Simulation summary

Calculations on a 2D slab of 3R-GaSe (thickness of 3 layers) with PBEsol+D3(BJ) (remark: doubtful) yield a CBM depth below vacuum of 3.96 eV. In the lab, GaSe (phase not stated) shows an electron affinity of 3.35 eV.
Calculations on the (010) facet of α-SnS (Pnma, No. 62) (t_film = 8.0 Å) with HSE06@PBE yield a calculated energy gap of 1.57 eV. As measured, bulk SnS (orthorhombic, Pnma) has a band gap of 1.08 eV.